Calculations on NbSe₂H (R3m, No. 160) with rVV10 yield a m_h* (harmonic average over directions) of 1.798 m_0, a modulus of rigidity (Hill average) of 30.57 GPa, an E_VRH of 76.82 GPa, an elastic constant C11 of 181.1 GPa, an elastic constant C12 of 55.11 GPa and an elastic constant C13 of 13.97 GPa.
With LAK, we obtain for Cs3Ag2I (P4/mmm) (remark: doubtful: it includes the strain energy of another functional's geometry) an E_f of -0.68 eV atom⁻¹.
Calculations on wurtzite AlN with DFT-LDA yield an effective mass of electrons of 0.32 m_0.
Calculations on LaCoSi₃ (I4mm, No. 107) with PET-OMat-S (machine-learned potential) yield a cell volume per atom of 16.9 Å³ per atom.
With DFT (PBEsol), we obtain for LaPrCu2O6 (R32) (1 + 1 superlattice) a magnetic moment of 0.16 Bohr magnetons per atom.
Calculations on ordered Ta₀.₅Nb₀.₅Co₃ (P4/mmm, No. 123) ((2,2) superlattice) with DFT-LDA (remark: doubtful: it includes the strain energy of another functional's geometry) yield an E_f of -0.29 eV atom⁻¹.
With GAM, we obtain for ordered Ta₀.₅Nb₀.₅Au₄Ag (P4/mmm, No. 123) ((1,1) superlattice) an E_f of 0.04 eV atom⁻¹.
Calculations on an atomically thin sheet of SiS₂ (two stacked monolayers, same orientation, sulfur above deeper-lying sulfur) with MS1 yield an IP of 6.70 eV.
With HISS+SOC, we obtain for Ba₄AgAuO₄F₂ (C2/m, No. 12) (remark: doubtful) a m_h* (harmonic average over directions) of 6.313 m_0.
With DFT (PBEsol), we obtain for Hf3Zr3PtPd (R3) (1 + 1 superlattice) a cell volume per atom of 19.4 Å³ per atom.
With SG4, we obtain for Nb2NiRu (Pmmm) (3 + 3 superlattice) an electronic DOS in a window of about ±0.4 eV centered on the Fermi energy of 1.028 states/eV per atom.
Calculations on ZrNi₂Si₂ (I4/mmm, No. 139) with optPBE-vdW yield an electronic DOS in a window of about ±0.4 eV centered on the Fermi energy of 0.614 states/eV per atom.
Calculations on NbS₂ (R3m, No. 160) with HSE06+D3(BJ) yield a cell volume per atom of 17.7 Å³ per atom.
With PET-OMat-S (machine-learned potential), we obtain for Nb₄Ru₂Co₃Pt₃ (R3̄m, No. 166) ((2,2) superlattice) an E_f of -0.13 eV atom⁻¹.
With DFT-LDA, we obtain for an atomically thin sheet of FeCl₂ (parallel-stacked bilayer, Cl on top of Cl) a calculated bandgap of 0.00 eV.
With DFT (PBEsol), we obtain for Cu3FeSe4 (P-43m) a bulk modulus K of 36 GPa.